Simulation summary

- Y3CdAlS7 (P63, No. 173): PBEsol ΔE_f -1.6 eV/atom
- ordered Hf0.5Ti0.5N (P4/mmm, No. 123), (110)-oriented surface, 8.8 Å slab: PET-MAD-S 1.6 (machine-learned potential) surface energy 1.3 J/m2